Calculated properties

| Formula | Space group | Case | Theory | Remark | Result |
|---|---|---|---|---|---|
| amorphous In-Ga-Zn oxide (In:Ga:Zn = 5:1:6) | - | O atom (bonded to 2 In and 1 Ga; to 3 In without the defect; 3.32 Å from the defect) at interstitial H (charge +1; as a hydroxyl; nearest metals Zn at 2.4 Å, Zn at 2.4 Å, In at 2.6 Å, Ga at 2.7 Å and In at 2.9 Å) | HSE06 on r²SCAN geometries | such values missed their lab check; a learned potential made the glass | nuclear quadrupole coupling constant C_Q of ¹⁷O 5.00 MHz |
| β-Ga2O3 (C2/m) with Re on 4.17% of the Ga sites (1.6×10²¹ cm⁻³) | - | periodic array of neutral dopants, site beside 6 O, at the undoped r2SCAN lattice, site symmetry m, no spin-orbit coupling | LAK on r²SCAN geometries | not checked against measurements; dopant states pin the Fermi level, so the carrier count is an estimate | fraction of the conduction band edge state on rhenium 3.2 %; difference in conduction band edge energy between spin channels (minority minus majority) 0.005 eV |
| B-niobium(V) oxide | No. 15 | Pt_i | r2SCAN meta-GGA | the spin is unsure; a lower state may be missing | number of unpaired electrons per defect of charge +6 2; number of unpaired electrons per defect of charge +5 1; number of unpaired electrons per defect of charge +4 0.0; number of unpaired electrons per defect of charge +2 0.0; local magnetic moment on the Pt atom in charge state +6, within its PAW sphere 0.53 μ_B; local magnetic moment on the Pt atom in charge state +5, within its PAW sphere 0.32 μ_B |
| reaction H2* + Br* → HBr* + H* on Al-terminated D023-ZrAl3(110) | - | - | RPBE//rev-vdW-DF2 | the saddle has no imaginary mode on a rigid slab | activation energy E_a (reference: reactants adsorbed separately) 1.60 eV |
| second transition state in the aqueous cleavage of the Sn-O bond of Sn(CH3)(OH)2-OSn(OH)2CH3 (a cluster model of a tin-oxo resist) by HF2⁻ | - | 3 further explicit waters, etchant at 1 mol/L, a path on which the metal first binds the new group; at this point: Sn-F forms | B3LYP-D4/C-PCM | - | Sn(central)–O(leaving) bond length 2.259 Å; imaginary-mode frequency ν_i (magnitude) 72 cm⁻¹; bond angle between the attacking and departing groups 63 degrees |
| one Pb atom on a substrate-free 1T-HfS2 single layer with an isolated S vacancy in the upper atomic plane of S | - | where it lands from above, in a periodic sheet of 47 atoms | HSE06+rVV10 on r²SCAN+rVV10 geometries | the spin state depends on the k-mesh | HOMO level, with the atom-side vacuum level as zero -4.89 eV; lowest unoccupied level relative to vacuum on the atom side -4.61 eV |
| Ga2O3 (amorphous) | - | Ga atom (with a share of the trapped electrons; neighbours O at 1.89, 1.91 and 2.00 Å; nearest metal Ga at 2.46 Å; 2.48 Å from the defect) at interstitial H (charge -1; as a hydroxyl; nearest metals Ga at 2.5 Å, Ga at 2.6 Å, Ga at 3.1 Å, Ga at 3.1 Å and Ga at 3.2 Å) | LAK on r²SCAN geometries | such values missed their lab check; a learned potential made the glass; metals trap two of the electrons; includes a lasting rearrangement of the glass | ⁷¹Ga quadrupole coupling constant (C_Q) 31.6 MHz; η (EFG) 0.54 |
| ordered Hf0.5Zr0.5O2 | No. 7 | C_O-Mg_Hf, polar orthorhombic phase, Hf and Zr in alternate (001) planes, charge -1, at a 3-fold site of O, C1 symmetry, local vibrational mode: the only one, mainly a stretch of O-C | RPBE at r²SCAN's lattice | its lab check passed, but had no case like this | harmonic wavenumber ν̃ 993 cm⁻¹ |
| Ga substituted at the W position in non-crystalline W64B20N16 | - | mean over sites | r2SCAN meta-GGA | a learned potential made the glass | net Bader charge of Ga 0.31 e; volume assigned to gallium by Bader partitioning of the charge density 12.0 Å³; magnetic moment per Ga atom 0 μ_B; d_min(Ga–X), X = any neighbouring atom 2.27 Å |
| Br-covered Si(111) at 10.4 Br atoms/nm², starting from the clean (2×2) reconstruction with adatoms and rest atoms | - | reaction HBr(g) → Br(surface) + 1/2 H2(g), 1.53 nm² cell | r²SCAN+rVV10 | this method missed its lab check on metals; a rebuilt layer, which a real surface needn't reach | average reaction energy from zero to this coverage -1.53 eV |
| amorphous Ga-Zn oxide (Ga:Zn = 5:1) | - | O atom (bonded to 2 Ga and 1 Zn; 2.55 Å from the defect) at an O vacancy (charge 0; the missing O was bonded to 2 Ga and 1 Zn; nearest metals Ga at 1.2 Å, Ga at 1.6 Å, Zn at 2.5 Å, Ga at 3.1 Å and Ga at 3.3 Å) | HSE06 on r²SCAN geometries | such values missed their lab check; a learned potential made the glass | nuclear quadrupole coupling constant C_Q of ¹⁷O 5.11 MHz |
| α-Ga2O3 (R-3c) containing 2.6×10²¹ cm⁻³ substitutional Hf on Ga sites (6.25% site fraction) | - | periodic array of neutral dopants, at the undoped r2SCAN lattice, no spin-orbit coupling | TASK on r²SCAN geometries | not checked against measurements | VBM energy of the doped crystal relative to the pristine VBM, after alignment at the host cores -0.142 eV; Bloch spectral weight of the VB edge 93 %; Hf character of the VBM 0.2 %; ΔE_C on doping (host-core aligned) 0.054 eV; remaining spectral weight at the bottom of the conduction band 96 %; fraction of the conduction band edge state on hafnium 1.2 % |
| bare wurtzite ZnO(10-10) | - | ordered monolayer of the thiol C11H24S (R-SH → RS* + H*, R = undecyl, H* on a surface anion) | rev-vdW-DF2 | this kind of calculation missed its lab check | surface density that minimises the energy per adsorbed molecule (2.98, 3.98 and 4.47 compared) 2.98 molecules/nm² |
| hafnia | No. 29 | polar orthorhombic structure, axes b < c < a, in shear on (110) along [001], other stresses relaxed | r2SCAN meta-GGA | - | effective elastic constant of the slowest sound wave at shear strain γ = 8.8% 2.7 GPa |
| polar orthorhombic ZrO2 (Pca2₁) with N on 3.12% of anion sites, charge-compensated by vacancies on 1.56% of O sites | - | (001) film at 0% biaxial strain, Zr32O61N2 cell, uniform polarization reversal with oxygen crossing the cation planes, through Pbcm | HSE06 on r²SCAN+rVV10 geometries | - | calculated band-gap energy (at the transition state) 4.04 eV |
| single hydrogen solute atom on a substitutional site 1.4 Å below the (100) surface of molybdenum | - | H sits at the side of the vacancy, whose formation is included | RPBE on rescaled rev-vdW-DF2 geometries | the same calculation in rev-vdW-DF2 missed its lab check on pure metals; metastable, as a structure with a displaced host atom lies over 1 eV lower | substitution energy of H for Mo, H from gaseous ½ H2, Mo returned to solid Mo 1.37 eV; segregation energy ΔE_seg referenced to a like site 4.6 Å beneath the surface (negative values favour this site) -1.55 eV |
| bixbyite indium(III) oxide | No. 206 | Ir_In, on the In site with 6 O neighbours at a mean 2.18 Å, net spin 3 μB at charge +3 and 2 μB at charge +2 | HSE06 hybrid DFT | such barriers missed their lab check, and real ones can be far lower | Marcus barrier for electron capture in charge state +3 0.91 eV |
| low-density non-crystalline InGaZnO4 (mass density 5.24 g/cm³) | - | O atom (neighbours In at 2.05 Å (which has 4 O), In at 2.08 Å (5 O), In at 2.13 Å (6 O)), defect-free, quenched sample 8, 1 eV broadening, energy scale calibrated to ZnO's measured peak | r²SCAN with a full core hole | such values missed their lab check; a learned potential made the glass | O K-edge onset energy (σ = 0.25 Mb) 531.46 eV; normalized first moment of the O K-edge XAS spectrum over 528–548 eV 538.01 eV; O K-edge NEXAFS peak position (1st of 2) 533.1 eV; photon energy of O K-edge absorption peak 2 of 2 537.5 eV |
| SiH3 adsorbed on Si-terminated tetragonal WSi2(112) precovered with 7.2 Si per nm² | - | 1.24 nm² cell | optB88-vdW//rev-vdW-DF2 | the same calculation in rev-vdW-DF2 missed its lab check on clean surfaces; the surface itself rearranges | E_f (vs. SiH4(g), H2(g)) -0.68 eV |
| SiO2 | P41212 | α-cristobalite structure, in shear on (011) along [100], other stresses relaxed | r2SCAN meta-GGA | - | G (small strain) 36 GPa |
| bare Rh(111) | - | surface Rh atom (bonded to H and 9 Rh; level with the adsorbate-free surface's top heavy atom; one of 2 alike) beside reacted MeSH (split into CH3S (on Rh) and H (on Rh)), coverage 1.01 per nm² | RPBE ΔSCF on r²SCAN+rVV10 geometries | its lab check passed, but had no case like this; other products may be lower | BE(Rh 3d5/2) relative to the Fermi edge with single-line experimental calibration 306.82 eV; Rh 3d5/2 BE shift from the substrate signal -0.40 eV |
| tetragonal STO | No. 140 | Al_Ti-F_O, charge +1, spin 1/2, on the O site with 4 Sr and 2 Ti at a mean 2.49 Å, about C1 symmetry, nucleus: F with 1 Al at 2.00 Å, 1 Ti at 2.20 Å and 2 Sr at 2.64 to 2.72 Å, part of the defect, 2.64 Å from the atom with the most spin | PBEsol on HSE06 geometries | some of the distortion may be the host's own | N↑ − N↓ in the atom's Voronoi cell -0.002 electrons |
| zinc-blende-type GaN alloyed with Mg and Ge at cation fractions of 25% and 25%, respectively | - | stress-free, one quasi-random Ga24Mg12Ge12N48 cell | GGA-PBEsol | not checked against measurements | lattice constant a 4.533 Å |
| bare (111)-oriented gold surface | - | ordered monolayer of the phosphonic acid C12H11O3P (R-PO(OH)2 → RPO3H* + ½ H2, R = biphenyl-4-yl), 4.58 molecules per nm², 2 per cell | r²SCAN+rVV10 on rev-vdW-DF2 geometries | this kind of calculation missed its lab check; such changes were mostly too negative; without the herringbone reconstruction | work function shift relative to the uncoated surface -1.29 eV |